DFT results

When a substitutional Se impurity at the C site in 4H-silicon carbide (polytype 4H, site C_h, defect charge q = 0, directional avg.) is calculated with r²SCAN + T-matrix and Boltzmann transport (remark: this method missed its lab check; rough, as it's largely extrapolated to long waves), the κ$_{lat}$(300 K) at a defect concentration of 1×10²¹ cm⁻³ is 65.5 W/m-K.